Crystal, Space group, Theory, Specific heat at constant volume at 298 K [J/g·K]
K2LiAlP2, "Ibam, No. 72", r²SCAN, 0.772
BiCrAsO6, "C2, No. 5", r2SCAN+U, 0.381
Sn2GeF6, "P-1, No. 2", r²SCAN, 0.477
takedaite (Ca3(BO3)2), -, r²SCAN, 0.777
La2B4O9, "P-1, No. 2", r²SCAN, 0.469
TiVO4, "Cm, No. 8", r2SCAN+U, 0.669
BaSm2O4, "Pnma, No. 62", r²SCAN, 0.300
Ba7Nb(BO3)6, "R-3, No. 148", r²SCAN, 0.397
CaV4O10, "Pmm2, No. 25", r2SCAN+U, 0.670
Cs2MnF5, "P4/mmm, No. 123", r2SCAN+U, 0.426
YAgTeSe, P21, r2SCAN+rVV10, 0.241
Ca(SCN)2·4H2O, "P3221, No. 154", r2SCAN+rVV10, 1.23